{"formula": "HfO2", "sg": "Pca21", "case": "interstitial H next to interstitial O, charge +1, at a 3-fold site of O, C1 symmetry, local vibrational mode: the 3rd highest of 4, a bend or wag of H across its bond to O", "xc": "HSE06 at r²SCAN's lattice", "remark": "the structure may be metastable in r2SCAN", "harmonic wavenumber [cm-1]": 969}
{"formula": "beta-Si3N4", "case": "carbon-carbon pair (CN–CSi), charge 0, Cs symmetry, local vibrational mode: the 2nd highest of 3, mainly a stretch of N-C, in a phonon gap", "xc": "RPBE at r²SCAN's lattice", "remark": "its lab check passed, but had no case like this; may lie within the host's longitudinal optical band", "harmonic wavenumber [cm-1]": 775}
{"formula": "amorphous SiO2 with 4.1 OH per nm²", "case": "band of the bend of OH bonded to Si (mixed with the Si-O stretch of OH bonded to Si; motion of the slab's own bonds; the higher in wavenumber of 2 such; one mode per cell) at the reacting site before the step O-H* + SiPh(OMe)3 → O-SiPh(OMe)2* + MeOH, 1.5 nm² cell", "xc": "GGA-PBEsol", "remark": "such values missed their lab check in r2SCAN+rVV10; one small patch, and a learned potential made the glass; less sure, as it couples to atoms that were held", "harmonic wavenumber [cm-1]": 852}
{"formula": "hydroxylated α-Al2O3(0001) (15.3 bridging OH/nm²)", "case": "band of the antisymmetric N-C stretch of CH3 bonded to N (mixed with the bend of OH bonded to two Al; rock of CH3 bonded to N; one mode per cell) at the reacting site after the step O-H* + SiMe2(NMe2)2 → O-SiMe2(NMe2)* + HNMe2, cell covering 1.4 square nanometres", "xc": "rev-vdW-DF2", "remark": "such values missed their lab check in r2SCAN+rVV10; the product may have lower forms", "harmonic wavenumber [cm-1]": 1174}
{"formula": "wurtzite ZnO", "case": "magnesium-hydrogen pair (Mg_Zn–H_i), charge +1, Cs symmetry, local vibrational mode: the 2nd highest of 7 found about its light atoms, a bend or wag of H across its bond to O", "xc": "RPBE at r²SCAN's lattice", "harmonic wavenumber [cm-1]": 688}
{"formula": "hydroxylated MgO(111), with 13.1 bridging OH per nm²", "case": "band of the rock of CH3 bonded to Si (mixed with the antisymmetric Si-C stretch of CH3 bonded to Si; the 3rd highest in wavenumber of 3 such; 2 modes per cell) at the reacting site after the step O-H* + SiMe3(NMe2) → O-SiMe3* + HNMe2, cell covering 0.9 square nanometres", "xc": "GGA-PBEsol", "remark": "such values missed their lab check in r2SCAN+rVV10; the product may have lower forms", "harmonic vibrational frequency (intensity-weighted average) [cm-1]": 626}
{"formula": "otherwise H-covered Si(001)-2×1", "case": "band of the Ge-H stretch of GeH bonded to Ge and Si (one mode per cell) at the reacting site after the step GeH3* → GeH* + H2(g) (at the two atoms of one dimer (Ge-GeH3 and Ge-H)), 2.4 nm² cell", "xc": "rev-vdW-DF2", "remark": "the product may have lower forms", "harmonic wavenumber [cm-1]": 1706}
{"formula": "clean GaN(0001)-2×2 with Ga adatoms", "case": "band of the Ga-O stretch of OH bonded to Ga (one mode per cell) at the reacting site after the step H2O(g) → OH* + H* (at an adatom and the nearest rest atom (bare Ga and bare Ga)), 1.0 nm² cell", "xc": "GGA-PBEsol", "remark": "the product may have lower forms", "harmonic wavenumber [cm-1]": 617}
{"formula": "4H-SiC(0001) with 1 ML of OH atop the surface Si atoms", "case": "band of the Si-O stretch of OH bonded to Si (mixed with the motion of the slab's own bonds; the lower in wavenumber of 2 such; 11 modes per cell), cell covering 1.0 square nanometres", "xc": "rev-vdW-DF2", "remark": "an idealized termination", "harmonic vibrational frequency (intensity-weighted average) [cm-1]": 819}
{"formula": "monoclinic ZrO2", "sg": "P2_1/c, monoclinic", "case": "carbon-niobium pair (CO–NbZr), charge -1, at a 4-fold site of O, C1 symmetry, local vibrational mode: the only one, mainly a stretch of Nb-C", "xc": "HSE06 at r²SCAN's lattice", "remark": "its lab check passed, but had no case like this", "harmonic wavenumber [cm-1]": 906}
{"formula": "bixbyite In2O3", "sg": "Ia-3, cubic", "case": "zinc-hydrogen pair (Zn_In–H_i), charge 0, C1 symmetry, local vibrational mode: the 3rd highest of 3, a bend or wag of H across its bond to O", "xc": "HSE06 at r²SCAN's lattice", "harmonic wavenumber [cm-1]": 1022}
{"formula": "InGaZnO4", "sg": "P2/m", "case": "N on O's site next to a vacancy of O, Ga and Zn ordered in rows, charge +1, Cs symmetry, local vibrational mode: the only one", "xc": "RPBE at r²SCAN's lattice", "remark": "its lab check passed, but had no case like this", "harmonic wavenumber [cm-1]": 801}
{"formula": "gaseous VOBr", "case": "name: bromooxovanadium", "xc": "ωB97X-D3(BJ)", "vibrational wavenumber in the harmonic approximation (mode 1 out of 3, lowest first) [cm-1]": 78, "vibrational wavenumber in the harmonic approximation (mode 2 out of 3, lowest first) [cm-1]": 304, "vibrational wavenumber in the harmonic approximation (mode 3 out of 3, lowest first) [cm-1]": 1112}
{"formula": "2H-MoS2", "case": "niobium-hydrogen pair (Nb_Mo–H_i), 2H polytype, at the measured lattice, charge 0, Cs symmetry, local vibrational mode: the 2nd highest of 3, a bend or wag of H across its bond to S", "xc": "GGA-PBEsol", "remark": "the structure may be metastable in r2SCAN", "harmonic wavenumber [cm-1]": 532}
{"formula": "gaseous VCl2⁺", "case": "triplet, cation of: vanadium dichloride", "xc": "ωB97X-D3(BJ)", "vibrational wavenumber in the harmonic approximation (mode 1 out of 3, lowest first) [cm-1]": 57, "vibrational wavenumber in the harmonic approximation (mode 2 out of 3, lowest first) [cm-1]": 471, "vibrational wavenumber in the harmonic approximation (mode 3 out of 3, lowest first) [cm-1]": 592}
{"formula": "Ge(100)-(2×1) with the dangling bond of each dimer atom saturated by H", "case": "band of the rock of CH2 bonded to C and N (mixed with the rock of CH3 bonded to C; rock of CH3 bonded to N; the higher in wavenumber of 2 such; 2 modes per cell) at the reacting site after the step Ge-H* + Hf(NEtMe)4 → Ge-Hf(NEtMe)3* + HNEtMe, cell covering 1.3 square nanometres", "xc": "r²SCAN+rVV10", "remark": "the product may have lower forms", "harmonic vibrational frequency (intensity-weighted average) [cm-1]": 1157}
{"formula": "pristine Ru(0001) slab", "case": "gain peak (mostly the bend of CH bonded to two C and Ru) in the infrared difference spectrum (after less before, reacting groups only, field normal to the surface, 20 cm-1 line width) of the step aniline → NHPh* + H* (aniline dissociates at a bond to H), cell covering 1.0 square nanometres", "xc": "r²SCAN+rVV10", "remark": "such values missed their lab check in r2SCAN+rVV10; the product may have lower forms", "harmonic wavenumber [cm-1]": 1120}
{"formula": "AlN(0001) covered by 3/4 ML NH2 + 1/4 ML NH3 at Al atop sites", "case": "band of the torsion of NH2 bonded to Al (mixed with the wag of NH2 bonded to Al; the lower in wavenumber of 2 such; one mode per cell), cell covering 1.0 square nanometres", "xc": "r²SCAN+rVV10", "remark": "the slab has an unscreened polarization field", "harmonic wavenumber [cm-1]": 556, "vibrational wavenumber in the harmonic approximation with hydrogen exchanged for deuterium [cm-1]": 408}
{"formula": "gaseous Al(OH2)", "case": "name: aquaaluminium", "xc": "ωB97X-D3(BJ)", "remark": "a structure keeps a stray imaginary mode; the neutral has a lower form", "vibrational wavenumber in the harmonic approximation (mode 2 out of 6, lowest first) [cm-1]": 201, "vibrational wavenumber in the harmonic approximation (mode 3 out of 6, lowest first) [cm-1]": 310, "vibrational wavenumber in the harmonic approximation (mode 4 out of 6, lowest first) [cm-1]": 1597, "vibrational wavenumber in the harmonic approximation (mode 5 out of 6, lowest first) [cm-1]": 3816, "vibrational wavenumber in the harmonic approximation (mode 6 out of 6, lowest first) [cm-1]": 3931}
{"formula": "hydrogen-terminated Si0.5Ge0.5(100) (2×1 reconstruction, one hydrogen atom at each end of every dimer)", "case": "band of the bend of GeH bonded to Ge and two Si (2 modes per cell) at the reacting site after the step Si-H* + Hf(NMe2)4 → Si-Hf(NMe2)3* + HNMe2, cell covering 1.2 square nanometres", "xc": "GGA-PBEsol", "remark": "one random arrangement of the alloy; the product may have lower forms", "harmonic vibrational frequency (intensity-weighted average) [cm-1]": 532}
{"formula": "gaseous HOF⁺", "case": "doublet, cation of: hypofluorous acid", "xc": "ωB97X-D3(BJ)", "vibrational wavenumber in the harmonic approximation (mode 1 out of 3, lowest first) [cm-1]": 1285, "vibrational wavenumber in the harmonic approximation (mode 2 out of 3, lowest first) [cm-1]": 1436, "vibrational wavenumber in the harmonic approximation (mode 3 out of 3, lowest first) [cm-1]": 3251}
{"formula": "gaseous HfCl(OH)⁺", "case": "doublet, cation of: chloro(hydroxo)hafnium", "xc": "ωB97X-D3(BJ)", "vibrational wavenumber in the harmonic approximation (mode 1 out of 6, lowest first) [cm-1]": 135, "vibrational wavenumber in the harmonic approximation (mode 2 out of 6, lowest first) [cm-1]": 445, "vibrational wavenumber in the harmonic approximation (mode 3 out of 6, lowest first) [cm-1]": 467, "vibrational wavenumber in the harmonic approximation (mode 4 out of 6, lowest first) [cm-1]": 472, "vibrational wavenumber in the harmonic approximation (mode 5 out of 6, lowest first) [cm-1]": 811, "vibrational wavenumber in the harmonic approximation (mode 6 out of 6, lowest first) [cm-1]": 3887}
{"formula": "gaseous SiOF2⁻", "case": "doublet, anion of: difluorooxosilicon", "xc": "ωB97X-D3(BJ)", "vibrational wavenumber in the harmonic approximation (mode 1 out of 6, lowest first) [cm-1]": 303, "vibrational wavenumber in the harmonic approximation (mode 2 out of 6, lowest first) [cm-1]": 306, "vibrational wavenumber in the harmonic approximation (mode 3 out of 6, lowest first) [cm-1]": 409, "vibrational wavenumber in the harmonic approximation (mode 4 out of 6, lowest first) [cm-1]": 716, "vibrational wavenumber in the harmonic approximation (mode 5 out of 6, lowest first) [cm-1]": 758, "vibrational wavenumber in the harmonic approximation (mode 6 out of 6, lowest first) [cm-1]": 1138}
{"formula": "N2 O1 Si2", "sg": "Cmc2_1, orthorhombic", "case": "nitrogen-on-oxygen antisite defect (NO), charge -1, Cs symmetry, local vibrational mode: the highest of 2, an asymmetric Si-N-Si stretch", "xc": "HSE06 at r²SCAN's lattice", "remark": "its lab check passed, but had no case like this", "harmonic wavenumber [cm-1]": 1335}